Na3In3VCl8 in R-3m; r2SCAN+U+rVV10; saturation magnetization 0.087 T
Mn3Ni4Sn in R-3m, rhombohedral; DFT (r2SCAN); E_form -0.24 eV per atom
La6FeSn2S14 in P3, trigonal; DFT (r2SCAN); shortest Sn–S distance 2.35 Å; shortest Fe–S distance 2.59 Å; shortest La–S distance 2.83 Å
Y2RuGeSi in C2/m, monoclinic; DFT (r2SCAN); electric field gradient (EFG) Vzz at ruthenium nuclei -5.77 ×10²¹ V/m²; asymmetry parameter of the electric field gradient at Ru 0.92; unsigned quadrupole coupling constant (QCC) of Ru 64.2 MHz; highest Ru NQR frequency 17.2 MHz; electric field gradient (EFG) Vzz at germanium nuclei 8.15 ×10²¹ V/m²; asymmetry parameter of the electric field gradient at Ge 0.95
C30H25BBr3N6Tl in R3; r2SCAN+rVV10; mean Tl Bader volume 33.8 Å3; mean B Bader volume 1.8 Å3; mean C Bader volume 10.7 Å3; mean N Bader volume 12.3 Å3; mean H Bader volume 6.8 Å3; mean Br Bader volume 35.9 Å3
MnIBr in P21/c; r2SCAN+U+rVV10; electric field gradient (EFG) Vzz at manganese nuclei 0.56 ×10²¹ V/m²; asymmetry parameter of the electric field gradient at Mn 0.71; unsigned quadrupole coupling constant (QCC) of Mn 4.46 MHz; highest Mn NQR frequency 1.24 MHz; electric field gradient (EFG) Vzz at iodine nuclei -1.77 ×10²¹ V/m²; asymmetry parameter of the electric field gradient at I 0.80
ScMg2Al in Pmmm, orthorhombic; DFT (r2SCAN); ⟨q_Bader⟩(Sc) 1.19 e; ⟨q_Bader⟩(Mg) 0.75 e; ⟨q_Bader⟩(Al) -2.69 e
cristobalite-type BAsO4 in I-4; r2SCAN shifted to the HSE06 gap; RI (long-wavelength limit) 1.68; ε_inf 2.81; refractive index at 589 nm 1.69; birefringence Δn at long wavelengths 0.028; birefringence at 589 nm 0.029; Abbe's number 64 [observed: refractive index = 1.68 (tetragonal, at 589 nm)]
AuSb2As in Cm, monoclinic; DFT (r2SCAN); ⟨q_Bader⟩(Au) -0.49 e; ⟨q_Bader⟩(Sb) 0.42 e; ⟨q_Bader⟩(As) -0.34 e
YMnGe in Pnma, orthorhombic; DFT (r2SCAN); bulk resistivity times mean free path along the axis where the product is largest 83.0 ×10⁻¹⁶ Ω m²
KAtBr4 in I4/mcm; r2SCAN+rVV10; volume 36.6 Å³/atom
BaMgP2O7 in P21/c; DFT (r2SCAN); first-order pressure coefficient of the electronic gap 75.7 meV/GPa; calculated band gap volume deformation potential -4.48 eV; calculated V(∂Eg^dir/∂V) -4.48 eV; hydrostatic bulk modulus 59.1 GPa